DD-PBE0 on HSE06 geometries gives V(O) in HfZrO4 [Pc] (polar orthorhombic phase, Hf and Zr in alternate (001) planes, charge +1, spin 1/2, on the O site with 1 Hf and 2 Zr at a mean 2.11 Å, about C1 symmetry, nucleus: Zr with 6 O at 2.10 to 2.22 Å, with the most spin) (remark: the isotropic part is numerically unsure by about 3 MHz; the isotropic part lacks core polarization) an isotropic ⁹¹Zr hyperfine coupling a of -117 MHz.
HSE06 predicts that Si on Zr's site in monoclinic ZrO2 [P21/c] (charge -1, spin 1/2, about C1 symmetry, nucleus: Zr with 7 O at 2.04 to 2.28 Å, 3.46 Å from the atom with the most spin) (remark: the isotropic part is numerically unsure by about 3 MHz; the isotropic part lacks core polarization) has an isotropic ⁹¹Zr hyperfine coupling a of -8.28 MHz.